Simulation summary

r2SCAN meta-GGA predicts that SrCaZnIn7 [P4mm] has a density ρ of 6.14 g/cm3, a cohesive energy of the solid of 2.58 eV per atom and a N(E_F) of 0.25 per eV per atom.
r2SCAN meta-GGA gives CaAuIn2 [Cmcm] a total magnetic moment per atom of 0.00 μB/atom.
vdW-DF3-opt2 predicts that Mg₄O₃(OH)₂ [P-3m1, no. 164] has an energy per unit area required to peel a layer from the bulk of 33.9 meV/Å², a single-layer E_vac − E_VBM (E_vac − E_F for a metal) of 3.83 eV, a net sheet magnetisation of a free-standing layer of 0 μB per nm², a calculated ΔE (lowest direct gap − fundamental gap, free-standing 1L) of 0.00 eV and a calculated band gap shift of the free-standing single layer relative to the bulk of -1.97 eV.
r2SCAN meta-GGA gives OsCuAl₃ [P3m1, no. 156] a density ρ of 7.24 g/cm3, an E_hull (compound itself excluded from the hull) of 105 meV/atom, a cohesive energy of the solid of 4.93 eV per atom and a N(E_F) of 0.42 per eV per atom.